Calculated properties

compound; space group; functional; remark; mixing energy relative to W and Au in the Im3̄m structure [meV atom⁻¹]
W₃Au; Fm3̄m; PET-OMat-S (machine-learned potential); doubtful: the cell and its end members may not have kept one structure; 528.7